Calculated properties

DFT (PBEsol) run on antifluorite K₂Se (remark: without LO-TO splitting) finished: top optical phonon = 125 cm⁻¹
rigid-ion Morse (force field) run on ordered Mg₀.₅Zn₀.₅O (space group I4₁/amd, #141) finished: volume = 9 Å³ per atom